Relaxed structures from a DFT study of the reaction (O)2ZrCl2* + H2O → (O)2ZrCl(OH)* + HCl (co-reactant's ligand exchange; following O-H* + ZrCl4 → O-ZrCl3* + HCl and then O-H* + O-ZrCl3* → (O)2ZrCl2* + HCl; the grafted Zr is bonded to two O and one OH of the surface) on amorphous SiO2 with 4.1 OH per nm²

They can include metastable forms, forms that only their symmetry keeps from distorting, and reference structures, such as a clean host or a free molecule. Many lattices were held, and may come from another functional. Learned potentials proposed many of the starting structures, and made any amorphous part.

A slab (2 Cl, 12 H, 61 O, 29 Si and 1 Zr atoms), relaxed in r2SCAN+rVV10 with the first 34 atoms held:
105
Lattice="12.0481 0 0 -0.1842 12.0409 0 0 0 27.5" pbc="T T F"
H 6.495 8.504 6
H 1.397 2.37 6.221
H 5.891 4.253 6.189
H 11.44 11.547 6.236
O 0.269 11.59 6.618
O 0.771 2.226 6.933
O 8.161 3.645 7.092
H 10.634 4.226 7.212
Si 6.606 3.958 7.436
Si 6.571 8.685 7.449
Si 0.771 0.764 7.654
O 7.192 10.182 7.744
H 2.94 4.14 7.884
Si 9.444 3.98 8.027
O 5.941 2.668 8.148
O 7.549 7.546 8.092
O 5.076 8.57 8.086
O 2.237 0.405 8.21
O 6.488 5.182 8.481
O 9.145 0.083 8.704
O 11.695 0.874 8.784
O 9.067 5.368 8.81
O 3.884 10.753 8.875
O 9.703 2.679 8.951
Si 7.654 6.183 8.968
Si 7.948 10.878 9
Si 3.326 0.06 9.346
Si 10.2 1.178 9.301
Si 4.285 9.267 9.312
O 8.806 9.659 9.647
O 2.968 8.441 9.835
O 6.863 11.426 10.101
O 5.329 9.28 10.562
O 2.308 11.819 10.685
Si 3.004 4.297 9.33
O 2.981 5.893 9.467
O 4.472 1.168 9.664
Si 5.364 2.524 9.674
O 4.378 3.756 9.985
O 1.8 3.585 10.155
O 7.339 6.418 10.543
Si 2.844 7.023 10.584
O 6.518 2.65 10.829
O 10.346 1.09 10.904
Si 9.205 9.477 11.211
O 1.411 6.795 11.317
O 10.702 9.993 11.459
O 11.735 3.265 11.574
O 4.139 7.023 11.574
Si 1.306 3.309 11.677
O 9.007 7.97 11.726
Si 7.111 11.491 11.7
O 9.05 3.181 11.78
Si 10.453 2.354 11.919
Si 4.96 8.4 11.908
O 7.943 0.873 12.03
Si 7.609 2.45 12.021
Si 7.661 7.087 11.978
Si 2.025 0.291 12.141
O 8.212 10.389 12.105
O 1.971 1.921 12.224
O 0.34 11.806 12.357
O 6.411 8.014 12.48
O 1.704 4.566 12.653
O 5.861 11.293 12.703
Si 1.188 6.11 12.78
O 3.948 9.251 12.836
Si 11.48 10.547 12.757
O 7.934 6.077 13.202
O 0.332 9.3 13.243
O 2.775 11.632 13.27
O 10.717 1.795 13.41
O 11.721 6.119 13.388
O 7.182 2.765 13.557
O 1.977 7.151 13.762
Si 3.374 10.277 13.949
O 10.437 11.147 13.878
Si 1.194 8.468 14.345
Si 10.31 0.618 14.429
Si 5.946 11.273 14.354
H 8.034 10.487 14.482
O 8.742 0.813 14.734
Si 8.19 6.539 14.765
O 9.711 7.148 14.782
O 7.159 10.305 14.847
O 6.195 0.739 14.89
Si 7.42 1.784 14.855
Si 11.222 6.635 14.869
O 2.282 9.521 14.886
O 4.585 10.655 14.928
H 7.112 8.544 15.084
O 7.128 7.6 15.314
O 0.105 7.88 15.384
O 8.146 5.271 15.737
O 11.189 0.866 15.784
H 11.1 4.564 16.049
O 11.467 5.494 16.008
O 7.485 2.585 16.225
H 11.479 0.105 16.293
H 10.68 2.44 16.581
O 10.285 3.314 16.746
Zr 8.468 3.99 17.154
H 10.836 5.895 17.325
Cl 9.974 6.03 18.386
Cl 7.374 3.919 19.272

A slab (2 Cl, 12 H, 61 O, 29 Si and 1 Zr atoms), relaxed in r2SCAN+rVV10 with the first 34 atoms held:
105
Lattice="12.0481 0 0 -0.1842 12.0409 0 0 0 27.5" pbc="T T F"
H 6.495 8.504 6
H 1.397 2.37 6.221
H 5.891 4.253 6.189
H 11.44 11.547 6.236
O 0.269 11.59 6.618
O 0.771 2.226 6.933
O 8.161 3.645 7.092
H 10.634 4.226 7.212
Si 6.606 3.958 7.436
Si 6.571 8.685 7.449
Si 0.771 0.764 7.654
O 7.192 10.182 7.744
H 2.94 4.14 7.884
Si 9.444 3.98 8.027
O 5.941 2.668 8.148
O 7.549 7.546 8.092
O 5.076 8.57 8.086
O 2.237 0.405 8.21
O 6.488 5.182 8.481
O 9.145 0.083 8.704
O 11.695 0.874 8.784
O 9.067 5.368 8.81
O 3.884 10.753 8.875
O 9.703 2.679 8.951
Si 7.654 6.183 8.968
Si 7.948 10.878 9
Si 3.326 0.06 9.346
Si 10.2 1.178 9.301
Si 4.285 9.267 9.312
O 8.806 9.659 9.647
O 2.968 8.441 9.835
O 6.863 11.426 10.101
O 5.329 9.28 10.562
O 2.308 11.819 10.685
Si 3.007 4.29 9.33
O 2.991 5.887 9.459
O 4.473 1.165 9.662
Si 5.366 2.52 9.676
O 4.383 3.753 9.988
O 1.805 3.571 10.151
O 7.317 6.427 10.533
Si 2.847 7.018 10.573
O 6.515 2.633 10.838
O 10.334 1.085 10.903
Si 9.211 9.48 11.211
O 1.41 6.793 11.291
O 10.703 9.989 11.484
O 11.73 3.257 11.556
O 4.144 7.018 11.565
Si 1.299 3.299 11.671
O 9.005 7.968 11.711
Si 7.107 11.481 11.703
O 9.038 3.174 11.777
Si 10.447 2.351 11.92
Si 4.953 8.398 11.905
Si 7.605 2.439 12.034
Si 7.653 7.103 11.953
Si 2.017 0.276 12.146
O 7.932 0.86 12.066
O 8.201 10.374 12.101
O 1.959 1.909 12.226
O 0.34 11.779 12.376
O 6.405 8.013 12.489
O 1.7 4.564 12.635
O 5.857 11.269 12.709
Si 1.177 6.109 12.752
O 3.944 9.237 12.841
Si 11.45 10.551 12.803
O 7.93 6.074 13.162
O 11.708 6.137 13.332
O 0.262 9.292 13.333
O 2.771 11.61 13.273
O 10.703 1.804 13.408
O 7.178 2.765 13.571
O 1.971 7.146 13.735
O 10.388 11.181 13.88
Si 3.357 10.254 13.957
Si 1.166 8.429 14.374
Si 5.945 11.25 14.357
Si 10.338 0.65 14.476
H 8.047 10.506 14.591
Si 8.231 6.479 14.713
O 8.775 0.881 14.829
O 9.715 7.128 14.788
O 6.225 0.712 14.897
Si 7.423 1.794 14.877
Si 11.217 6.539 14.851
O 2.279 9.477 14.893
O 7.15 10.265 14.859
O 4.58 10.633 14.93
H 7.132 8.497 15.092
O 7.154 7.546 15.331
O 0.127 7.752 15.416
O 8.121 5.198 15.655
O 11.348 5.196 15.732
O 11.29 0.738 15.775
O 7.388 2.626 16.241
H 11.341 1.565 16.261
H 10.895 5.105 16.58
H 6.711 6.936 16.801
Zr 7.567 4.249 17.284
O 6.667 6.282 17.555
H 5.878 6.406 18.094
Cl 9.662 4.139 18.416
Cl 5.808 3.79 18.87

A slab (2 Cl, 12 H, 61 O, 29 Si and 1 Zr atoms), relaxed in r2SCAN+rVV10 with the first 34 atoms held:
105
Lattice="12.0481 0 0 -0.1842 12.0409 0 0 0 27.5" pbc="T T F"
H 6.495 8.504 6
H 1.397 2.37 6.221
H 5.891 4.253 6.189
H 11.44 11.547 6.236
O 0.269 11.59 6.618
O 0.771 2.226 6.933
O 8.161 3.645 7.092
H 10.634 4.226 7.212
Si 6.606 3.958 7.436
Si 6.571 8.685 7.449
Si 0.771 0.764 7.654
O 7.192 10.182 7.744
H 2.94 4.14 7.884
Si 9.444 3.98 8.027
O 5.941 2.668 8.148
O 7.549 7.546 8.092
O 5.076 8.57 8.086
O 2.237 0.405 8.21
O 6.488 5.182 8.481
O 9.145 0.083 8.704
O 11.695 0.874 8.784
O 9.067 5.368 8.81
O 3.884 10.753 8.875
O 9.703 2.679 8.951
Si 7.654 6.183 8.968
Si 7.948 10.878 9
Si 3.326 0.06 9.346
Si 10.2 1.178 9.301
Si 4.285 9.267 9.312
O 8.806 9.659 9.647
O 2.968 8.441 9.835
O 6.863 11.426 10.101
O 5.329 9.28 10.562
O 2.308 11.819 10.685
Si 3.005 4.295 9.333
O 2.979 5.89 9.472
O 4.473 1.167 9.663
Si 5.367 2.521 9.677
O 4.38 3.754 9.987
O 1.8 3.584 10.159
O 7.324 6.431 10.533
Si 2.843 7.023 10.585
O 6.518 2.637 10.839
O 10.342 1.086 10.904
Si 9.219 9.48 11.205
O 1.412 6.795 11.323
O 10.716 9.992 11.448
O 11.734 3.256 11.582
O 4.142 7.023 11.573
Si 1.305 3.304 11.68
O 9.015 7.97 11.712
Si 7.114 11.48 11.702
O 9.046 3.17 11.791
Si 10.451 2.341 11.933
Si 4.959 8.402 11.909
Si 7.606 2.438 12.038
Si 7.662 7.102 11.957
Si 2.031 0.288 12.146
O 7.938 0.86 12.059
O 8.215 10.378 12.098
O 1.976 1.919 12.227
O 0.35 11.799 12.37
O 6.412 8.013 12.488
O 1.706 4.564 12.656
O 5.869 11.264 12.709
Si 1.193 6.109 12.786
O 3.945 9.246 12.837
Si 11.463 10.558 12.764
O 7.949 6.068 13.156
O 0.298 9.301 13.268
O 2.795 11.634 13.267
O 10.71 1.791 13.422
O 11.73 6.092 13.413
O 7.175 2.756 13.574
O 1.966 7.16 13.768
O 10.385 11.165 13.832
Si 3.378 10.276 13.952
Si 1.183 8.48 14.355
Si 5.966 11.237 14.359
Si 10.332 0.617 14.475
H 8.05 10.427 14.496
Si 8.23 6.473 14.715
O 8.773 0.877 14.823
O 9.716 7.153 14.775
O 6.223 0.701 14.899
Si 7.416 1.783 14.88
Si 11.229 6.635 14.88
O 2.282 9.525 14.885
O 7.169 10.253 14.851
O 4.597 10.631 14.932
H 7.096 8.41 15.133
O 7.153 7.467 15.369
O 0.11 7.869 15.404
O 8.258 5.129 15.593
O 11.279 0.664 15.772
H 11.324 4.559 15.863
O 11.382 5.502 16.048
O 7.384 2.614 16.247
H 11.056 1.292 16.473
Zr 8.169 4.1 17.221
H 10.314 5.86 17.535
Cl 10.237 2.93 17.752
O 9.488 5.827 18.066
H 9.127 6.72 18.103
Cl 6.54 4.725 18.809

A slab (2 Cl, 12 H, 61 O, 29 Si and 1 Zr atoms), relaxed in r2SCAN+rVV10 with the first 34 atoms held:
105
Lattice="12.0481 0 0 -0.1842 12.0409 0 0 0 27.5" pbc="T T F"
H 6.495 8.504 6
H 1.397 2.37 6.221
H 5.891 4.253 6.189
H 11.44 11.547 6.236
O 0.269 11.59 6.618
O 0.771 2.226 6.933
O 8.161 3.645 7.092
H 10.634 4.226 7.212
Si 6.606 3.958 7.436
Si 6.571 8.685 7.449
Si 0.771 0.764 7.654
O 7.192 10.182 7.744
H 2.94 4.14 7.884
Si 9.444 3.98 8.027
O 5.941 2.668 8.148
O 7.549 7.546 8.092
O 5.076 8.57 8.086
O 2.237 0.405 8.21
O 6.488 5.182 8.481
O 9.145 0.083 8.704
O 11.695 0.874 8.784
O 9.067 5.368 8.81
O 3.884 10.753 8.875
O 9.703 2.679 8.951
Si 7.654 6.183 8.968
Si 7.948 10.878 9
Si 3.326 0.06 9.346
Si 10.2 1.178 9.301
Si 4.285 9.267 9.312
O 8.806 9.659 9.647
O 2.968 8.441 9.835
O 6.863 11.426 10.101
O 5.329 9.28 10.562
O 2.308 11.819 10.685
Si 3.007 4.294 9.332
O 2.984 5.89 9.466
O 4.472 1.167 9.663
Si 5.366 2.521 9.676
O 4.381 3.753 9.988
O 1.802 3.587 10.161
O 7.331 6.423 10.538
Si 2.846 7.022 10.58
O 6.519 2.638 10.833
O 10.341 1.084 10.903
Si 9.213 9.478 11.208
O 1.409 6.793 11.308
O 10.709 9.991 11.46
O 11.731 3.257 11.574
O 4.14 7.021 11.572
Si 1.3 3.303 11.679
O 9.014 7.967 11.715
Si 7.112 11.482 11.702
O 9.045 3.171 11.786
Si 10.449 2.341 11.93
Si 4.961 8.399 11.908
Si 7.606 2.441 12.032
Si 7.664 7.094 11.965
Si 2.027 0.284 12.145
O 7.936 0.863 12.056
O 8.209 10.377 12.1
O 1.969 1.917 12.228
O 0.349 11.79 12.372
O 6.412 8.009 12.482
O 1.694 4.565 12.658
O 5.864 11.273 12.709
Si 1.185 6.114 12.77
O 3.948 9.243 12.837
Si 11.456 10.558 12.776
O 7.949 6.072 13.176
O 0.28 9.295 13.289
O 2.79 11.629 13.267
O 10.713 1.791 13.417
O 11.723 6.112 13.396
O 7.169 2.767 13.564
O 1.97 7.155 13.753
O 10.389 11.175 13.849
Si 3.378 10.273 13.95
Si 1.185 8.469 14.355
Si 5.958 11.254 14.359
Si 10.325 0.631 14.479
H 8.055 10.475 14.534
Si 8.201 6.503 14.74
O 8.76 0.88 14.808
O 9.698 7.17 14.792
O 6.208 0.721 14.893
Si 7.408 1.795 14.871
Si 11.201 6.638 14.86
O 2.284 9.513 14.882
O 7.166 10.282 14.859
O 4.593 10.639 14.931
H 7.095 8.467 15.12
O 7.113 7.518 15.332
O 0.131 7.827 15.409
O 8.205 5.185 15.652
O 11.251 0.706 15.79
H 11.957 4.812 16.011
O 11.216 5.422 15.965
O 7.389 2.627 16.235
H 10.98 1.303 16.503
Zr 8.18 4.091 17.239
H 10.317 5.796 17.452
Cl 10.138 2.809 17.935
O 9.508 5.83 18.012
H 9.79 5.846 18.934
Cl 6.635 4.582 18.955

A slab (2 Cl, 12 H, 61 O, 29 Si and 1 Zr atoms), relaxed in r2SCAN+rVV10 with the first 34 atoms held:
105
Lattice="12.0481 0 0 -0.1842 12.0409 0 0 0 27.5" pbc="T T F"
H 6.495 8.504 6
H 1.397 2.37 6.221
H 5.891 4.253 6.189
H 11.44 11.547 6.236
O 0.269 11.59 6.618
O 0.771 2.226 6.933
O 8.161 3.645 7.092
H 10.634 4.226 7.212
Si 6.606 3.958 7.436
Si 6.571 8.685 7.449
Si 0.771 0.764 7.654
O 7.192 10.182 7.744
H 2.94 4.14 7.884
Si 9.444 3.98 8.027
O 5.941 2.668 8.148
O 7.549 7.546 8.092
O 5.076 8.57 8.086
O 2.237 0.405 8.21
O 6.488 5.182 8.481
O 9.145 0.083 8.704
O 11.695 0.874 8.784
O 9.067 5.368 8.81
O 3.884 10.753 8.875
O 9.703 2.679 8.951
Si 7.654 6.183 8.968
Si 7.948 10.878 9
Si 3.326 0.06 9.346
Si 10.2 1.178 9.301
Si 4.285 9.267 9.312
O 8.806 9.659 9.647
O 2.968 8.441 9.835
O 6.863 11.426 10.101
O 5.329 9.28 10.562
O 2.308 11.819 10.685
Si 3.004 4.293 9.332
O 2.979 5.89 9.468
O 4.473 1.167 9.664
Si 5.366 2.522 9.676
O 4.379 3.754 9.987
O 1.8 3.583 10.159
O 7.327 6.428 10.536
Si 2.844 7.022 10.581
O 6.518 2.642 10.836
O 10.342 1.085 10.903
Si 9.215 9.481 11.208
O 1.408 6.795 11.314
O 10.711 9.992 11.461
O 11.732 3.255 11.579
O 4.14 7.021 11.572
Si 1.301 3.301 11.678
O 9.013 7.97 11.715
Si 7.112 11.483 11.702
O 9.046 3.171 11.789
Si 10.449 2.34 11.933
Si 4.959 8.4 11.907
Si 7.605 2.442 12.034
Si 7.662 7.1 11.961
Si 2.028 0.284 12.146
O 7.935 0.864 12.052
O 8.211 10.38 12.1
O 1.971 1.916 12.228
O 0.351 11.788 12.373
O 6.41 8.011 12.486
O 1.701 4.563 12.655
O 5.865 11.271 12.71
Si 1.188 6.11 12.774
O 3.945 9.243 12.836
Si 11.46 10.555 12.777
O 7.947 6.073 13.167
O 0.284 9.29 13.285
O 2.791 11.63 13.268
O 10.711 1.786 13.419
O 11.728 6.102 13.407
O 7.171 2.762 13.568
O 1.973 7.152 13.759
O 10.399 11.168 13.858
Si 3.376 10.272 13.951
Si 1.186 8.466 14.355
Si 5.957 11.251 14.36
Si 10.326 0.626 14.481
H 8.055 10.489 14.557
Si 8.202 6.485 14.731
O 8.755 0.859 14.795
O 9.702 7.146 14.804
O 6.206 0.717 14.896
Si 7.412 1.787 14.872
Si 11.21 6.625 14.873
O 2.283 9.513 14.883
O 7.163 10.275 14.861
O 4.593 10.634 14.932
H 7.103 8.456 15.108
O 7.139 7.514 15.351
O 0.13 7.829 15.411
O 8.181 5.162 15.631
O 11.239 0.705 15.801
O 11.22 5.43 15.994
H -0.049 4.884 16.128
O 7.409 2.608 16.241
H 10.985 1.334 16.493
Zr 8.18 4.09 17.238
H 10.259 5.88 17.51
Cl 10.181 2.888 17.917
O 9.46 5.843 18.078
H 9.074 6.728 18.098
Cl 6.532 4.663 18.825

A slab (2 Cl, 10 H, 60 O, 29 Si and 1 Zr atoms), relaxed in r2SCAN+rVV10 with the first 34 atoms held:
102
Lattice="12.0481 0 0 -0.1842 12.0409 0 0 0 27.5" pbc="T T F"
H 6.495 8.504 6
H 1.397 2.37 6.221
H 5.891 4.253 6.189
H 11.44 11.547 6.236
O 0.269 11.59 6.618
O 0.771 2.226 6.933
O 8.161 3.645 7.092
H 10.634 4.226 7.212
Si 6.606 3.958 7.436
Si 6.571 8.685 7.449
Si 0.771 0.764 7.654
O 7.192 10.182 7.744
H 2.94 4.14 7.884
Si 9.444 3.98 8.027
O 5.941 2.668 8.148
O 7.549 7.546 8.092
O 5.076 8.57 8.086
O 2.237 0.405 8.21
O 6.488 5.182 8.481
O 9.145 0.083 8.704
O 11.695 0.874 8.784
O 9.067 5.368 8.81
O 3.884 10.753 8.875
O 9.703 2.679 8.951
Si 7.654 6.183 8.968
Si 7.948 10.878 9
Si 3.326 0.06 9.346
Si 10.2 1.178 9.301
Si 4.285 9.267 9.312
O 8.806 9.659 9.647
O 2.968 8.441 9.835
O 6.863 11.426 10.101
O 5.329 9.28 10.562
O 2.308 11.819 10.685
Si 3.006 4.291 9.33
O 2.991 5.888 9.456
O 4.474 1.166 9.664
Si 5.365 2.522 9.676
O 4.382 3.754 9.988
O 1.805 3.574 10.153
O 7.329 6.414 10.541
Si 2.847 7.017 10.571
O 6.512 2.642 10.844
O 10.331 1.081 10.903
Si 9.207 9.477 11.211
O 1.41 6.793 11.287
O 10.702 9.982 11.477
O 11.729 3.251 11.553
O 4.142 7.016 11.563
Si 1.298 3.3 11.673
O 9.002 7.968 11.716
Si 7.105 11.484 11.701
O 9.043 3.175 11.775
Si 10.448 2.347 11.919
Si 4.954 8.395 11.904
Si 7.608 2.445 12.031
Si 7.655 7.093 11.965
Si 2.015 0.277 12.144
O 7.926 0.865 12.063
O 8.204 10.382 12.103
O 1.958 1.909 12.226
O 0.336 11.78 12.366
O 6.406 8.01 12.479
O 1.687 4.566 12.636
Si 1.17 6.113 12.748
O 5.848 11.28 12.698
O 3.945 9.237 12.84
Si 11.461 10.538 12.789
O 7.937 6.087 13.195
O 11.696 6.166 13.315
O 0.282 9.287 13.314
O 2.763 11.609 13.272
O 10.704 1.796 13.406
O 7.205 2.768 13.58
O 1.972 7.139 13.735
O 10.405 11.158 13.882
Si 3.356 10.253 13.955
Si 5.932 11.262 14.345
Si 1.176 8.425 14.369
Si 10.344 0.637 14.461
H 8.036 10.514 14.502
Si 8.202 6.583 14.736
O 8.769 0.824 14.794
Si 11.212 6.56 14.839
O 9.719 7.161 14.8
O 7.156 10.308 14.845
O 6.204 0.728 14.884
Si 7.437 1.761 14.856
O 2.277 9.482 14.894
O 4.574 10.646 14.928
H 7.11 8.575 15.074
O 7.137 7.629 15.306
O 0.127 7.767 15.413
O 11.355 5.2 15.689
O 8.109 5.306 15.722
O 11.276 0.896 15.752
O 7.444 2.56 16.251
H 11.375 0.21 16.415
H 11.092 5.128 16.613
Zr 7.783 4.187 17.213
Cl 9.807 4.086 18.459
Cl 5.916 4.86 18.471

A slab (1 Cl, 11 H, 61 O, 29 Si and 1 Zr atoms), relaxed in r2SCAN+rVV10 with the first 34 atoms held:
103
Lattice="12.0481 0 0 -0.1842 12.0409 0 0 0 27.5" pbc="T T F"
H 6.495 8.504 6
H 1.397 2.37 6.221
H 5.891 4.253 6.189
H 11.44 11.547 6.236
O 0.269 11.59 6.618
O 0.771 2.226 6.933
O 8.161 3.645 7.092
H 10.634 4.226 7.212
Si 6.606 3.958 7.436
Si 6.571 8.685 7.449
Si 0.771 0.764 7.654
O 7.192 10.182 7.744
H 2.94 4.14 7.884
Si 9.444 3.98 8.027
O 5.941 2.668 8.148
O 7.549 7.546 8.092
O 5.076 8.57 8.086
O 2.237 0.405 8.21
O 6.488 5.182 8.481
O 9.145 0.083 8.704
O 11.695 0.874 8.784
O 9.067 5.368 8.81
O 3.884 10.753 8.875
O 9.703 2.679 8.951
Si 7.654 6.183 8.968
Si 7.948 10.878 9
Si 3.326 0.06 9.346
Si 10.2 1.178 9.301
Si 4.285 9.267 9.312
O 8.806 9.659 9.647
O 2.968 8.441 9.835
O 6.863 11.426 10.101
O 5.329 9.28 10.562
O 2.308 11.819 10.685
Si 3.007 4.294 9.334
O 2.982 5.889 9.485
O 4.473 1.169 9.666
Si 5.369 2.523 9.677
O 4.382 3.756 9.987
O 1.808 3.572 10.16
O 7.312 6.41 10.534
Si 2.843 7.027 10.592
O 6.519 2.661 10.838
O 10.373 1.087 10.898
Si 9.208 9.469 11.209
O 1.41 6.795 11.329
O 10.721 9.931 11.46
O 11.737 3.27 11.581
O 4.128 7.043 11.595
Si 1.305 3.294 11.678
O 9.004 7.954 11.691
Si 7.131 11.504 11.708
O 9.071 3.193 11.773
Si 10.463 2.342 11.923
Si 4.965 8.413 11.917
O 7.999 0.883 11.958
Si 7.636 2.447 12.006
Si 7.652 7.094 11.95
Si 2.014 0.27 12.142
O 8.209 10.377 12.101
O 1.948 1.9 12.233
O 0.349 11.739 12.337
O 6.419 8.025 12.469
O 1.709 4.55 12.657
Si 1.196 6.094 12.783
Si 11.498 10.482 12.761
O 5.909 11.404 12.774
O 4.002 9.28 12.876
O 7.924 6.088 13.176
O 0.332 9.228 13.282
O 2.76 11.621 13.276
O 10.719 1.769 13.406
O 11.727 6.093 13.401
O 7.236 2.72 13.56
O 2 7.107 13.779
O 10.469 11.085 13.863
Si 3.383 10.292 13.977
Si 10.376 0.551 14.428
Si 1.219 8.418 14.377
Si 5.955 11.362 14.43
O 8.77 0.671 14.635
Si 8.182 6.631 14.706
O 9.687 7.306 14.675
Si 11.138 6.665 14.82
H 8.022 10.636 14.785
Si 7.573 1.766 14.858
O 2.311 9.48 14.899
O 7.116 10.334 14.929
O 4.563 10.762 14.956
O 6.282 0.806 15.052
H 7.086 8.611 15.072
O 7.096 7.654 15.264
O 0.148 7.756 15.421
O 8.229 5.369 15.684
O 11.237 0.705 15.769
O 10.937 5.388 15.878
O 7.988 2.634 16.139
H 11.684 4.815 16.115
H 11.201 1.583 16.209
Zr 9.137 4.075 16.801
O 10.929 3.092 17.009
H 11.195 2.78 17.881
Cl 8.599 4.566 19.035

A slab (1 Cl, 11 H, 61 O, 29 Si and 1 Zr atoms), relaxed in r2SCAN+rVV10 with the first 34 atoms held:
103
Lattice="12.0481 0 0 -0.1842 12.0409 0 0 0 27.5" pbc="T T F"
H 6.495 8.504 6
H 1.397 2.37 6.221
H 5.891 4.253 6.189
H 11.44 11.547 6.236
O 0.269 11.59 6.618
O 0.771 2.226 6.933
O 8.161 3.645 7.092
H 10.634 4.226 7.212
Si 6.606 3.958 7.436
Si 6.571 8.685 7.449
Si 0.771 0.764 7.654
O 7.192 10.182 7.744
H 2.94 4.14 7.884
Si 9.444 3.98 8.027
O 5.941 2.668 8.148
O 7.549 7.546 8.092
O 5.076 8.57 8.086
O 2.237 0.405 8.21
O 6.488 5.182 8.481
O 9.145 0.083 8.704
O 11.695 0.874 8.784
O 9.067 5.368 8.81
O 3.884 10.753 8.875
O 9.703 2.679 8.951
Si 7.654 6.183 8.968
Si 7.948 10.878 9
Si 3.326 0.06 9.346
Si 10.2 1.178 9.301
Si 4.285 9.267 9.312
O 8.806 9.659 9.647
O 2.968 8.441 9.835
O 6.863 11.426 10.101
O 5.329 9.28 10.562
O 2.308 11.819 10.685
Si 3.008 4.292 9.337
O 2.978 5.887 9.493
O 4.475 1.168 9.667
Si 5.373 2.522 9.681
O 4.385 3.755 9.988
O 1.809 3.571 10.165
O 7.304 6.416 10.529
Si 2.842 7.029 10.598
O 6.522 2.655 10.849
O 10.375 1.084 10.898
Si 9.218 9.465 11.202
O 1.413 6.799 11.342
O 10.74 9.911 11.427
O 11.739 3.263 11.593
O 4.13 7.046 11.598
Si 1.307 3.294 11.684
O 9.008 7.95 11.685
Si 7.138 11.497 11.709
O 9.078 3.182 11.787
Si 10.469 2.329 11.934
Si 7.65 7.1 11.942
Si 4.965 8.417 11.918
O 8.005 0.876 11.967
Si 7.64 2.439 12.019
Si 2.018 0.27 12.143
O 8.221 10.373 12.094
O 1.952 1.899 12.237
O 0.354 11.733 12.337
O 6.422 8.034 12.469
O 1.709 4.55 12.663
Si 11.506 10.465 12.733
Si 1.196 6.093 12.795
O 5.919 11.394 12.779
O 4.002 9.282 12.878
O 7.914 6.087 13.161
O 0.347 9.219 13.26
O 2.768 11.626 13.277
O 10.733 1.744 13.414
O 11.728 6.093 13.417
O 7.255 2.707 13.577
O 2.002 7.102 13.795
O 10.442 11.052 13.807
Si 3.387 10.297 13.978
Si 10.392 0.507 14.414
Si 1.222 8.424 14.375
Si 5.966 11.356 14.436
O 8.797 0.657 14.667
Si 8.175 6.624 14.689
O 9.676 7.307 14.662
Si 11.132 6.681 14.828
H 8.028 10.626 14.808
Si 7.601 1.758 14.879
O 2.311 9.487 14.898
O 7.121 10.319 14.934
O 4.569 10.763 14.958
O 6.308 0.796 15.063
H 7.081 8.595 15.077
O 7.09 7.638 15.269
O 0.138 7.781 15.418
O 8.225 5.347 15.644
O 11.31 0.539 15.725
O 10.936 5.431 15.919
O 8.016 2.624 16.16
H 11.722 4.967 16.249
H 11.33 1.315 16.308
Zr 9.086 4.124 16.858
Cl 11.223 3.036 17.555
O 8.403 4.655 18.561
H 7.694 5.173 18.946

A slab (1 Cl, 11 H, 61 O, 29 Si and 1 Zr atoms), relaxed in r2SCAN+rVV10 with the first 34 atoms held:
103
Lattice="12.0481 0 0 -0.1842 12.0409 0 0 0 27.5" pbc="T T F"
H 6.495 8.504 6
H 1.397 2.37 6.221
H 5.891 4.253 6.189
H 11.44 11.547 6.236
O 0.269 11.59 6.618
O 0.771 2.226 6.933
O 8.161 3.645 7.092
H 10.634 4.226 7.212
Si 6.606 3.958 7.436
Si 6.571 8.685 7.449
Si 0.771 0.764 7.654
O 7.192 10.182 7.744
H 2.94 4.14 7.884
Si 9.444 3.98 8.027
O 5.941 2.668 8.148
O 7.549 7.546 8.092
O 5.076 8.57 8.086
O 2.237 0.405 8.21
O 6.488 5.182 8.481
O 9.145 0.083 8.704
O 11.695 0.874 8.784
O 9.067 5.368 8.81
O 3.884 10.753 8.875
O 9.703 2.679 8.951
Si 7.654 6.183 8.968
Si 7.948 10.878 9
Si 3.326 0.06 9.346
Si 10.2 1.178 9.301
Si 4.285 9.267 9.312
O 8.806 9.659 9.647
O 2.968 8.441 9.835
O 6.863 11.426 10.101
O 5.329 9.28 10.562
O 2.308 11.819 10.685
Si 3.008 4.296 9.339
O 2.971 5.89 9.499
O 4.474 1.169 9.668
Si 5.374 2.523 9.683
O 4.387 3.757 9.987
O 1.81 3.577 10.172
O 7.313 6.42 10.531
Si 2.84 7.031 10.606
O 10.376 1.085 10.898
O 6.524 2.65 10.852
Si 9.221 9.463 11.198
O 1.418 6.803 11.363
O 10.744 9.924 11.403
O 11.74 3.266 11.6
O 4.136 7.043 11.596
Si 1.309 3.304 11.692
O 9.016 7.953 11.689
Si 7.139 11.494 11.705
O 9.079 3.174 11.808
Si 10.474 2.329 11.934
Si 4.971 8.412 11.917
O 8.008 0.87 11.972
Si 7.637 2.433 12.03
Si 7.66 7.095 11.95
Si 2.026 0.281 12.142
O 8.232 10.378 12.097
O 1.958 1.908 12.239
O 0.356 11.751 12.343
O 6.429 8.033 12.468
O 1.704 4.557 12.676
Si 11.526 10.461 12.703
Si 1.195 6.101 12.821
O 5.918 11.377 12.764
O 3.997 9.279 12.868
O 7.935 6.08 13.161
O 0.393 9.229 13.199
O 2.781 11.638 13.273
O 10.763 1.714 13.402
O 11.736 6.111 13.458
O 7.243 2.688 13.586
O 2.009 7.113 13.815
O 10.454 11.016 13.807
Si 3.394 10.301 13.968
Si 10.375 0.485 14.368
Si 1.229 8.446 14.358
Si 5.977 11.322 14.42
H 8.027 10.465 14.576
O 8.805 0.66 14.669
Si 8.19 6.592 14.706
O 9.669 7.329 14.679
Si 7.58 1.742 14.894
Si 11.137 6.72 14.869
O 2.302 9.521 14.89
O 7.134 10.274 14.888
O 4.581 10.738 14.953
O 6.308 0.754 15.053
H 7.05 8.534 15.088
O 7.07 7.578 15.274
O 0.114 7.885 15.397
O 8.257 5.305 15.637
O 11.316 0.626 15.698
H 11.57 4.752 16.018
O 10.997 5.547 16.008
O 7.939 2.591 16.194
H 11.303 11.874 16.213
H 11.188 2.208 16.375
O 10.899 3.133 16.45
Zr 9.172 4.022 16.772
Cl 8.861 4.463 19.073
